DFT results

Sn2TeSe6 [C2/m], sheet, 2 layers by DFT-LDA → electron affinity 5.4 eV
InAl$_2$N$_2$P [Cm], O$_{N}$ (site 3 of 4), 1 of 12 replaced by hybrid DFT (HSE06) (remark: doubtful: it includes the strain energy of another functional's geometry) → substitution energy -1.1 eV
Y$_3$Zr$_3$TaN$_8$ [R$\bar{3}$m], neutral Ta$_{i}$, 60-atom supercell, referenced to the pure elements by SevenNet-l3i5 (machine-learned potential) → defect formation energy -0.8 eV
HgZn$_2$S$_3$ [R3m] by hybrid DFT (HSE06) → energy of formation -0.7 eV/atom
MgPbSe2 [C2/m], (100) surface, 10.1 Å film by hybrid DFT (HSE06) → mean distance to the nearest neighbour 2.729 Å, distance between the film's outermost nuclei 8.207 Å, shortest distance between two atoms 2.536 Å
K$_2$Na$_3$AuO$_4$ [C2/m], Ca$_{K}$, 1 of 6 replaced by DFT (r2SCAN) → net spin moment of the cell 1 μB, largest spin moment on one atom 0.205 μB
ZrMoSi [Pnma], (100) surface, 6.9 Å film by HISS → density of states within about 0.2 eV of the Fermi level 0.455 states/eV per atom
AgZnGa [I4mm], In substituting for Zn, 1 in 9 by r2SCAN+SOC (remark: doubtful) → substitution energy 0.4 eV
Cs$_2$ScCoBr$_6$ [P$\bar{3}$m1], neutral Cs$_{i}$, 30-atom supercell, referenced to the pure elements by SevenNet-0 (machine-learned potential) → defect formation energy 0.0 eV
Mg$_3$HgTe$_4$ [P$\bar{4}$3m], Ga$_{Hg}$, 1 of 4 replaced by SOGGA11 → substitution energy 0.8 eV
YPd$_3$Al$_2$ [P6$_3$/mmc] by DFT-LDA → density of states within about 0.4 eV of the Fermi level 0.430 states/eV per atom
(100)-oriented Pb$_4$SnS$_5$ surface [I4/m], 18.6 Å slab by PET-OMat-S (machine-learned potential) (remark: doubtful: the cells may differ in a second way, such as a distortion that only some of them made, so their differences needn't come from the stated change) → surface energy 0.2 J/m2
Mg$_6$CoSn$_2$ [P$\bar{6}$2m], neutral Sn$_{Mg}$ (13-fold site), simulation box of 27 atoms by optB86b-vdW → density of states within about 0.4 eV of the Fermi level 0.417 states/eV per atom, spin polarisation near the Fermi level -3.05 %, largest spin moment on one atom 0.842 μB
(010)-oriented AgCdAlTe$_3$ surface [Cm], 4.4 Å slab by hybrid DFT (HSE06) → calculated band gap 2.8 eV
(110)-oriented Sc$_2$CoGa surface [Fm$\bar{3}$m], 6.8 Å slab by PBEsol+SOC (remark: not the ground state) → density of states within about 0.2 eV of the Fermi level 0.923 states/eV per atom, largest spin moment on one atom 0.915 μB, largest orbital moment on one atom, in size 0.056 μB
ScPdSi [Pnma], Sn$_{Si}$, 1 of 8 replaced by SOGGA (remark: doubtful: it includes the strain energy of another functional's geometry) → substitution energy 0.8 eV
CaSc2Pt3 [P4/mmm], Ag substituting for Pt (14-fold site), 1 in 12 by BEEF-vdW → density of states within about 0.4 eV of the Fermi level 0.564 states/eV per atom
YSc$_5$InN$_7$ [Cm], neutral V$_{N}$ (site 2 of 7), 28-atom supercell, referenced to the pure elements by hybrid DFT (HSE06) (remark: doubtful: it includes the strain energy of another functional's geometry) → defect formation energy 3.2 eV
HfTiInN [P-3m1], (11-20) surface, 7.9 Å film by r2SCAN+SOC → work function 3.5 eV
La$_3$NdTe$_4$Cl$_4$ [I4mm] by PET-OMat-S (machine-learned potential) → volume 28 Å³/atom
In$_2$GaPSb$_2$ [P3m1], neutral Ga$_{P}$, simulation box of 24 atoms by mBEEF (remark: doubtful: the moment doesn't fit the electron count, so bands are partly filled on this k-mesh) → net spin moment of the cell 0.552 μB, largest spin moment on one atom 0.054 μB
TiNbAl6 [P4/mmm] by MACE-MPA-0 (machine-learned potential) → volume 16 Å³/atom
Y$_6$SbTe$_3$S$_2$ [C2/m] by DFT (PBEsol) → density of states within about 0.4 eV of the Fermi level 0.411 states/eV per atom
CrSb$_3$Se$_4$S$_4$ [C2/m] by rev-vdW-DF2 → energy of formation -0.3 eV/atom
nickel dichloride [P6$_3$mc], 2D form, 2L by rVV10 → cleavage energy 0.3 J/m2
BaSrHfS$_4$ [Cmmm] by DFT (r2SCAN) → volume 27 Å³/atom
Rb2CaZn2S4 [C2/m], neutral Rb interstitial, 36-atom cell, from the pure elements by DFT (r2SCAN) (remark: doubtful) → defect formation energy 2.4 eV
(110)-oriented CaV$_3$O$_8$ surface [C2/m], 4.7 Å slab by PET-OMat-S (machine-learned potential) → surface energy 0.4 J/m2
ZnN$_6$ [P1], neutral Ag$_{i}$, simulation box of 28 atoms by M06-SX → calculated widest gap near the Fermi level 1.937 eV, calculated gap between filled and empty levels 1.559 eV, net spin moment of the cell 1 μB, largest spin moment on one atom 0.196 μB
Cu$_2$CdSiS$_4$ [Pmn2$_1$], Zr$_{Cu}$, 25% Zr doping by DFT (PBEsol) (remark: doubtful) → net spin moment of the cell 0.159 μB, largest spin moment on one atom 0.051 μB
Ti$_2$ZnSn [I4/mmm] by DFT (PBEsol) → bulk modulus 121 GPa
In$_3$Ga$_2$AlAs$_6$ [C2] by PET-OMat-S (machine-learned potential) → energy of formation -0.3 eV/atom